bare wurtzite ZnO(10-10), surface Zn atom (bonded to 3 O, and to F of the adsorbate; 0.1 Å above the adsorbate-free surface's top heavy atom; Zn-O 1.96 to 2.09 Å, Zn-adsorbate F 1.90 Å) beside reacted NF3 (split into FN (on O) and 2 × F (on Zn)), coverage 0.75 per nm² by PBEsol ΔSCF on r2SCAN+rVV10 geometries (remark: its lab check passed, but had no case like this; other products may be lower) → Zn 2p3/2 chemical shift referenced to the substrate's own Zn 2p3/2 line 0.68 eV